DFT results

| Formula | Case | Method | Remark | Bader partial charge on the reacting O atom in the transition-state structure [e] | Bader partial charge on the reacting H atom in the transition-state structure [e] | Bader partial charge on the reacting N atom in the transition-state structure [e] |
|---|---|---|---|---|---|---|
| amino-functionalized HfO₂(001) (monoclinic phase, μ-NH₂ coverage 3.8/nm², μ-OH coverage 3.8/nm²) | reaction Hf(NMe2)4 → HfC8H24N4(H)* (in which the surface's O-H bond parts, with what it took from the surface in brackets; Hf(NMe2)4 = tetrakis(dimethylamido)hafnium), simulation cell cross-section 1.06 nm² | r²SCAN+rVV10 | crowded by its periodic images; the slab has a lower form | -1.32 | 0.56 | -1.23 |